{"formula": "monoclinic HfO2", "sg": "P21/c", "case": "Ti on Hf's site next to a vacancy of O, charge -1, spin 1/2, on the O site with 3 Hf at a mean 2.08 Å, about C1 symmetry, nucleus: O with 2 Hf at 2.02 to 2.09 Å and 1 Ti at 2.04 Å, 2.04 Å from the atom with the most spin", "xc": "r2SCAN on HSE06 geometries", "remark": "the sign means little, as η is near 1", "e²qQ/h for ¹⁷O [MHz]": 0.62}